compound, space group, theory, result
potassium zinc tin telluride K2ZnSnTe4, "I-42m, No. 121", HISS, "HISS-predicted energy gap 1.58 eV; computed smallest vertical gap relative to the band gap E_g, both from HISS 0.32 eV"
wurtzite LiBr (20-21), -, r²SCAN, surface formation energy 0.28 J m-2